Crystal; Space group; Case; Theory; Deformation potential E_def of the valence band [eV]
Ag2InGaTe4; I-4; temperature: 900, bands: hse06, carriers: holes, doping: 19; strained cells' levels (r2SCAN, without spin-orbit coupling); 2.7